crystal, system, method, remark, result
GaAlAs2 (P-4m2) with C on 3.12% of the Al sites (3.4×10²⁰ cm⁻³), "ordered alloy, periodic array of neutral dopants, at the undoped r2SCAN lattice, no spin-orbit coupling", LAK on r²SCAN geometries, not checked against measurements, "computed minority-spin in-gap impurity band centroid above the valence band edge 1.53 eV; computed offset from the valence band maximum to the lower edge of the minority-spin in-gap dopant band 1.16 eV; computed top of the spin-down (minority) in-gap impurity band, referenced to the valence band top 1.64 eV; minority-spin in-gap impurity band filling 8 %; C character of the minority-spin in-gap impurity band 20 %; total projected weight on C's neighbors of the in-gap impurity states in the minority spin channel 35 %"
MgZnO2 (Pmc21) with W on 12.5% of the Zn sites (2.6×10²¹ cm⁻³), "ordered alloy, periodic array of neutral dopants, at the undoped r2SCAN lattice, site symmetry m, no spin-orbit coupling", LAK on r²SCAN geometries, "not checked against measurements; the host is distorted throughout the cell; another form is close in energy, and other methods may prefer it; the valence band edge is ill-defined", "computed minority-spin in-gap impurity band centroid above the valence band edge 1.72 eV; computed offset from the valence band maximum to the lower edge of the minority-spin in-gap dopant band 1.21 eV; computed top of the spin-down (minority) in-gap impurity band, referenced to the valence band top 1.91 eV; minority-spin in-gap impurity band filling 100 %; W character of the minority-spin in-gap impurity band 2 %; total projected weight on W's neighbors of the in-gap impurity states in the minority spin channel 2 %"
"AlN (hexagonal, P63mc) with 2.78% Pb occupancy on the Al site (1.3×10²¹ cm⁻³)", "periodically repeated neutral dopants, lattice constants fixed at the undoped r2SCAN values, no SOC", LAK on r²SCAN geometries, not checked against measurements, "computed minority-spin in-gap impurity band centroid above the valence band edge 3.76 eV; computed offset from the valence band maximum to the lower edge of the minority-spin in-gap dopant band 3.58 eV; computed top of the spin-down (minority) in-gap impurity band, referenced to the valence band top 3.85 eV; minority-spin in-gap impurity band filling 0.0 %; Pb character of the minority-spin in-gap impurity band 36 %; total projected weight on Pb's neighbors of the in-gap impurity states in the minority spin channel 52 %"
MgZnO₂ (Pmc21) with 12.5% of the Mg sites occupied by Mo (2.6×10²¹ cm⁻³), "ordered alloy, periodic array of neutral dopants, at the undoped r2SCAN lattice, site symmetry 1, no spin-orbit coupling", HSE06 on r²SCAN geometries, "not checked against measurements; the host is distorted throughout the cell; another form is close in energy, and other methods may prefer it", "computed minority-spin in-gap impurity band centroid above the valence band edge 2.89 eV; computed offset from the valence band maximum to the lower edge of the minority-spin in-gap dopant band 2.46 eV; computed top of the spin-down (minority) in-gap impurity band, referenced to the valence band top 3.02 eV; minority-spin in-gap impurity band filling 100 %; Mo character of the minority-spin in-gap impurity band 28 %; total projected weight on Mo's neighbors of the in-gap impurity states in the minority spin channel 16 %"